harmonic transition-state theory on RPBE//rev-vdW-DF2 run on dissociation of adsorbed HCN into adsorbed CH and N on F-precovered Ru(0001) (7.9 F atoms per nm²), 1.02 nm² cell (remark: the layer rearranges into a higher form than its reference, and a lower one may exist; the barrier may be too low, as DFT didn't follow the whole path) finished: log10 of the forward rate coefficient in s⁻¹ at 200 °C = 3.2, log10 of the forward rate coefficient in s⁻¹ at 300 °C = 4.8, log10 of the forward rate coefficient in s⁻¹ at 400 °C = 6.0, base-10 logarithm of the per-site reverse rate constant in s⁻¹ at 300 °C and unit coverages = -5.7